crystal & space group & theory & remark & ΔH_f [eV atom⁻¹] & measured \\
\hline
monoclinic SrCO3 (strontium carbonate) & C2/m, no. 12 & optB88-vdW & doubtful: it includes the strain energy of another functional's geometry & -2.57 & SrCO3 (Pnma): formation enthalpy -1218.4 kJ/mol (298 K) \\
monoclinic As2 Ge1 Sb2 Si1 Zn2 & C2, no. 5 & DFT-PBEsol & - & -0.03 & - \\
orthorhombic Ga1 N3 Sc2 & Pmmm, no. 47 & DFT-r2SCAN & - & -1.46 & - \\
rhombohedral Al5 As2 N2 P1 & R3m, no. 160 & DFT-HSE06 & - & -0.57 & - \\
BaFeCoP2 & I-4m2 & DFT-PBEsol & - & -0.95 & - \\
orthorhombic In3 N1 P2 & Imm2, no. 44 & DFT-HSE06 & doubtful: it includes the strain energy of another functional's geometry & -0.10 & - \\
CsLi2As & R-3m & DFT-PBEsol & - & -0.59 & - \\
hexagonal As1 C2 In1 Mo4 & P-6m2, no. 187 & DFT-r2SCAN & - & -0.09 & - \\
GeI2 & R-3m & DFT-HSE06 & doubtful: it includes the strain energy of another functional's geometry & -0.40 & GeI2 (P-3m1): formation enthalpy -88.002 kJ/mol (298 K) \\
NbZnI4 & C2/m & HSE06+D3(BJ) & - & -0.66 & - \\
tetragonal C1 Hf3 N2 V1 & I4mm, no. 107 & DFT-HSE06 & - & -1.10 & - \\
Sr5N2S2 & C2/m & r2SCAN+SOC & - & -1.42 & - \\
CaAgAs & F-43m & r2SCAN-L & - & -0.63 & - \\
Pt4Pd3Si & I4/mmm & DFT (LDA) & doubtful: it includes the strain energy of another functional's geometry & -0.24 & - \\
orthorhombic As4 Ga1 In4 N1 & Imm2, no. 44 & DFT-PBEsol & - & -0.06 & - \\
tetragonal Ag1 Ga5 S4 Se4 & P-42m, no. 111 & DFT-PBEsol & - & -0.57 & - \\